| formula | symmetry | case | functional | remark | result |
|---|---|---|---|---|---|
| HgPbO3(11-20) | R-3, #148 | 5.8 Å slab | DFT-PBEsol | - | computed band gap 0.68 eV |
| AuGa | Pnma | - | DFT-HSE06 | doubtful: it relaxed to a cell whose proportions differ from the given one's by over 8% | density of states within about 0.4 eV of the Fermi level 0.217 states/eV per atom |
| Na2Fe2OSe2 | I4/mmm, #139 | neutral iron self-interstitial, supercell size: 35 atoms | PBEsol+DMFT | - | largest lasting moment of a d shell in the paramagnet 3.445 μB; largest instantaneous moment of a d shell 3.509 μB |
| Sc3AsS2 | Immm, #71 | neutral arsenic self-interstitial, supercell size: 30 atoms | DFT (LDA) | - | density of states within about 0.4 eV of the Fermi level 0.425 states/eV per atom |